Computed values

reaction Ir(cyclo[CCH2CH2CHCHCH2CH2CH])* → Ir* + cyclo[CCH2CH2CHCHCH2CH2CH]* on Ir(111) precovered with 3.9 C per nm², in-plane cell area 1.03 nm² by harmonic transition-state theory on optB88-vdW//rev-vdW-DF2 (remark: the same calculation in rev-vdW-DF2 missed its lab check on clean surfaces' barriers; the layer rearranges into a higher form than its reference, and a lower one may exist; the search may have missed a lower arrangement of the layer; a lower path may have been missed; DFT didn't follow the whole path) => log10 k_fwd (s⁻¹) at 200 °C -10.5, log10 k_fwd (s⁻¹) at 300 °C -6.5, log10 k_fwd (s⁻¹) at 400 °C -3.6, log10(k_rev/s⁻¹) at 300 °C, per site at unit coverages 7.8
reaction Al(C2H5)2(EtCp)* → Al(C2H5)2* + (EtCp)* on Al-terminated RuAl(100) by harmonic transition-state theory on r2SCAN+rVV10//rev-vdW-DF2 (remark: the same calculation in rev-vdW-DF2 missed its lab check on barriers; no saddle, and the path may rise further) => log10 k_fwd (s⁻¹) at 200 °C 11.0, log10 k_fwd (s⁻¹) at 300 °C 11.3, log10 k_fwd (s⁻¹) at 400 °C 11.5, log10(k_rev/s⁻¹) at 300 °C, per site at unit coverages 10.2, log10 of the reactive sticking coefficient at 300 °C 0.0
CCHCCHCHCHCO* fragmentation step giving CHCHCHCCHC* + CO* on an Rh(111) slab by harmonic transition-state theory on optB88-vdW//rev-vdW-DF2 (remark: the same calculation in rev-vdW-DF2 missed its lab check on barriers) => log10 k_fwd (s⁻¹) at 200 °C 6.6, log10 k_fwd (s⁻¹) at 300 °C 7.8, log10 k_fwd (s⁻¹) at 400 °C 8.8, log10(k_rev/s⁻¹) at 300 °C, per site at unit coverages 2.4
the reaction CH3CH2C(O)CHCHCHCH* → CH3CH2C(O)CHCHCHC* + H* on Ru(0001) by harmonic transition-state theory on r2SCAN+rVV10//rev-vdW-DF2 (remark: the same calculation in rev-vdW-DF2 missed its lab check on barriers) => log10 k_fwd (s⁻¹) at 200 °C 9.8, log10 k_fwd (s⁻¹) at 300 °C 10.4, log10 k_fwd (s⁻¹) at 400 °C 10.8, log10(k_rev/s⁻¹) at 300 °C, per site at unit coverages 6.4
the reaction Al(N(CH3)2)(C2H5)2* → Al(C2H5)2* + N(CH3)2* on Al-terminated Al3Ta(110) by harmonic transition-state theory on RPBE//rev-vdW-DF2 => log10 k_fwd (s⁻¹) at 200 °C 6.1, log10 k_fwd (s⁻¹) at 300 °C 7.4, log10 k_fwd (s⁻¹) at 400 °C 8.3, log10(k_rev/s⁻¹) at 300 °C, per site at unit coverages 5.8, log10 of the reactive sticking coefficient at 300 °C -8.3
reaction Mo(C6H6)* + O* → Mo* + cyclo[CH(O)CHCHCHCHCH]* on Mo(111) by harmonic transition-state theory on rev-vdW-DF2 (remark: this method missed its lab check on barriers; the saddle is only one stage's, and another may be higher; DFT didn't follow the whole path) => log10 of the forward rate coefficient in s⁻¹ per surface site at 200 °C, for unit coverages of the reactants -6.8, log10 of the forward rate coefficient in s⁻¹ per surface site at 300 °C, for unit coverages of the reactants -3.6, log10 of the forward rate coefficient in s⁻¹ per surface site at 400 °C, for unit coverages of the reactants -1.3, log10(k_rev/s⁻¹) at 300 °C, per site at unit coverages 11.1
Mo(CO)2(ads) → Mo(CO)(ads) + CO(ads) on Mo3Si(110) with Si termination by harmonic transition-state theory on optB88-vdW//rev-vdW-DF2 (remark: the same calculation in rev-vdW-DF2 missed its lab check on barriers; no saddle, as the path falls straight to the products) => log10 k_fwd (s⁻¹) at 200 °C 7.8, log10 k_fwd (s⁻¹) at 300 °C 8.6, log10 k_fwd (s⁻¹) at 400 °C 9.1, log10(k_rev/s⁻¹) at 300 °C, per site at unit coverages 9.3
the reaction CH2NH* → CHNH* + H* on Si/Ti-terminated Ti5Si3(0001) by harmonic transition-state theory on optB88-vdW//rev-vdW-DF2 (remark: the same calculation in rev-vdW-DF2 missed its lab check on barriers; the program warned about an electronic state) => log10 k_fwd (s⁻¹) at 200 °C 9.2, log10 k_fwd (s⁻¹) at 300 °C 9.9, log10 k_fwd (s⁻¹) at 400 °C 10.4, log10(k_rev/s⁻¹) at 300 °C, per site at unit coverages -3.9, log10 of the reactive sticking coefficient at 300 °C 0.0